Simulation summary

DFT-PBEsol run on Cu5FBr4 in I4/mmm, No. 139, at p = 3 GPa finished: density of states N(E) averaged over approximately EF ± 0.2 eV = 0.087 states/eV per atom
DFT-PBEsol run on MnNi2Al in Fm-3m, -1.5% uniaxial strain along [001] finished: theoretical density = 7.115 g/cm³, ⟨dNN⟩ = 2.472 Å, shortest bond length from Al to its first coordination sphere = 2.472 Å, largest Al–ligand distance in the first coordination shell = 2.472 Å, mean transverse normal strain = 0.687 %
DFT (r2SCAN) run on In6N5P in P3m1, No. 156, (0001) plane strained biaxially by +1.6% finished: lattice strain Δd/d0 of the (0001) planes = -1.227 %
DFT (LDA) run on HgMnTe2 in P-4m2, No. 115, (001) plane strained biaxially by -0.75% finished: maximum atom-resolved spin moment = 3.906 μB, strain energy per atom = 0.429 meV/atom, mean biaxial stress (tension positive) = -0.298 GPa
r²SCAN+rVV10 run on HfGeSiO6 in P2, No. 3 (remark: doubtful: it includes the strain energy of another functional's geometry) finished: heat of formation = -2.78 eV atom⁻¹
DFT-PBEsol run on Ru2PtPdSi8 in R3m, No. 160, at p = 6 GPa finished: atomic volume = 14.8 A^3/atom
PW91 run on Lu6GaAlC2 in P4/mmm, No. 123 (remark: doubtful) finished: density of states N(E) averaged over approximately EF ± 0.2 eV = 0.167 states/eV per atom
GFN1-xTB (tight binding) run on Mo4SSe7 in Pm, -1.5% biaxial strain in the (001) plane (remark: doubtful: it relaxed to a cell whose proportions differ from the given one's by over 8%) finished: electron effective mass = 1.03 m₀